Calculated properties

Compound	Symmetry	Case	Functional	Remark	Result
SrCa2Ti2O7	I4/mmm, No. 139	(110) surface plane	r²SCAN	-	surface formation energy 1.09 J/m²
BaCa2Cl6	P-31m	-	r²SCAN	-	heat of formation -2.78 eV atom⁻¹
Sr3Ga2O6	I4/mmm, No. 139	-	r²SCAN	-	bulk modulus 126 GPa
Ag2InBSe4	I-4, No. 82	-	HSE	-	calculated smallest direct gap 1.67 eV
MgGeAs2	I-42d, No. 122	(001) surface plane	r²SCAN	-	surface formation energy 0.81 J/m²
Ca2SF2	P-3m1, No. 164	-	AFQMC on cohesion (against r2SCAN)	-	AFQMC correction to the cohesive energy -0.13 eV atom⁻¹
SrReO4	I41/a, No. 88	-	r²SCAN	-	net magnetization 0.00 Bohr magnetons per atom
TiVGaN	P-3m1, No. 164	(10-12) surface plane	r²SCAN	-	surface formation energy 2.09 J/m²
C18S2F10	P-1, No. 2	-	r2SCAN+D4	-	heat of formation -0.56 eV atom⁻¹
MnAl2Si	P42/mnm, No. 136	(101) surface plane, spin-restricted	r²SCAN	may be polar	surface formation energy 1.89 J/m²
Ca4Bi2O	I4/mmm	-	HSE	-	calculated smallest direct gap 1.76 eV
ScCu2P2	P-3m1, No. 164	-	the RPA on a reaction (on r2SCAN's orbitals)	-	energy released on reaction with solid S (RPA) 1.62 eV per S atom
ScVO3	Ibca, No. 73	-	r2SCAN+U	-	mean atomic volume 11.1 Å³/atom
ZrNiIr	Imma, No. 74	-	the RPA on formation and cohesion (on r2SCAN's orbitals)	from hcp Zr	RPA-calculated E_form -0.639 eV atom⁻¹
Nb5Se8	C2/m, No. 12	-	r2SCAN+rVV10	-	mean atomic volume 20.8 Å³/atom
Y4GeS3	R-3m, No. 166	(01-15) surface plane	GGA-PBEsol	-	surface formation energy 0.95 J/m²
NaNb6Se8	I-42m	(100) surface	r²SCAN	-	surface formation energy 0.32 J/m²
CaNiIn5	P4/mmm, No. 123	-	r²SCAN	-	mean atomic volume 22.7 Å³/atom
Mn8Ge	Fmmm, No. 69	-	r²SCAN	-	heat of formation -0.04 eV atom⁻¹
Sr2NI	R-3m, No. 166	-	r²SCAN	-	density ρ 4.85 g/cc; decomposition energy (negative if stable) -67 meV atom⁻¹; cohesive energy of the solid 3.71 eV atom⁻¹
CaLaCoNbO6	Pc, No. 7	-	r²SCAN	-	mean atomic volume 12.3 Å³/atom
La2Au2Cd	P4/mbm	-	r²SCAN	-	heat of formation -0.81 eV atom⁻¹
Li2CaSiO4	I-42m, No. 121	(101) surface plane	r2SCAN+rVV10	-	surface formation energy 1.34 J/m²
LaGe	Pnma, No. 62	-	derived from r2SCAN and from the RPA on formation and cohesion (on r2SCAN's orbitals)	-	heat released on formation per unit volume in the random phase approximation 5.20 kJ/cm³